Simulation summary

| Crystal | Case | Theory | Remark | Result |
|---|---|---|---|---|
| methylated amorphous SiO2 (a model of SiOCH), with 2.8 Si-CH3 and 1.4 OH per nm² | reaction O-H* + Ru(EtCp)2 → O-Ru(EtCp)* + EtCpH (Ru(EtCp)2 = bis(ethylcyclopentadienyl)ruthenium) at a full inhibitor layer of HCOOH (bound by HCOOH + OH* → CHO2* + H2O; 1.4 per nm²), less one molecule per cell,, 1.45 nm² cell, gas at 10 Pa | transition-state theory on r2SCAN+rVV10 | not checked against measurements; one patch of a glass that a learned potential made; the slab may have a lower form; with estimated vibrations | Arrhenius activation energy at 250 °C, relative to the adsorbed state 2.37 eV; log10 of the prefactor of the reaction from the adsorbed state in s⁻¹ at 250 °C 13.2; log10 of the first-order rate constant for reaction of the adsorbed species, in s⁻¹, at 250 °C -9.6; log10 of the reverse rate constant in s⁻¹ at 250 °C 7.7; Ea,des of the gaseous product at 250 °C (Arrhenius) 1.33 eV; log10 of the frequency factor for desorption of the gaseous product in s⁻¹ at 250 °C 19.2 |
| NH2/NH-terminated amorphous Si3N4 (4.3 NH2/nm², 4.3 NH/nm²) | reaction CHO2* + H2 → HCOOH + H* at a full inhibitor layer of HCOOH (bound by HCOOH + NH2* → CHO2* + NH3; 4.3 per nm²), supercell area 1.16 nm², p_gas = 10 Pa | transition-state theory on r2SCAN+rVV10 | this method missed its lab check on layers' densities and losses; its edge-sharing tetrahedra may be unusually reactive; one patch of a glass that a learned potential made; the slab has a lower form | Arrhenius activation energy at 250 °C, relative to the adsorbed state 1.97 eV; log10 of the prefactor of the reaction from the adsorbed state in s⁻¹ at 250 °C 10.4; log10 of the first-order rate constant for reaction of the adsorbed species, in s⁻¹, at 250 °C -8.6; log10 of the reverse rate constant in s⁻¹ at 250 °C 3.1; log10 of the reactive sticking coefficient at 250 °C -21.6 |